Simulation summary

* rhombohedral Cs$_2$NiGeBr$_6$ (space group R3m, no. 160): DFT (r2SCAN) maximum local moment m$_{max}$ 1.55 Bohr magnetons, spontaneous magnetization 0.00 T, E(lowest non-FM order) − E(FM) -3 meV per magnetic atom